Computed values

| compound | space group | case | method | remark | result |
|---|---|---|---|---|---|
| GaAl7N8 | Cm | O on N's site, an ordered alloy, on the 4b site with 3 Al + 1 Ga neighbours at a mean 1.90 Å, with the pure elements as reservoirs | HSE06 | a lower state may be missing; not checked against measurements | defect formation energy E^f for a mid-gap Fermi level -2.21 eV; ground-state defect charge for EF − EV = Eg/2 1 e; ΔEf(q = +1) with the Fermi energy at the VBM -4.82 eV; ΔEf(q = -1) with the Fermi energy at the VBM 4.25 eV |
| tellurobismuthite (Bi₂Te₃) | - | Fᵢ, Δμi = 0 for all elements, relative to the elemental phases | rev-vdW-DF2 with HSE06 band edges | a lower state may be missing; not checked against measurements | defect formation energy E^f for a mid-gap Fermi level -2.18 eV; ground-state defect charge for EF − EV = Eg/2 -1 e |
| cubic SrTiO₃ | - | Ge_Ti, Δμi = 0 for all elements, relative to the elemental phases | rev-vdW-DF2 with HSE06 band edges | not checked against measurements | defect formation energy E^f for a mid-gap Fermi level 4.66 eV; ground-state defect charge for EF − EV = Eg/2 0.00 e |
| orthorhombic GeSe | - | Crᵢ, Δμi = 0 for all elements, relative to the elemental phases | rev-vdW-DF2 with HSE06 band edges | a lower state may be missing; not checked against measurements | defect formation energy E^f for a mid-gap Fermi level 1.51 eV; ground-state defect charge for EF − EV = Eg/2 1 e |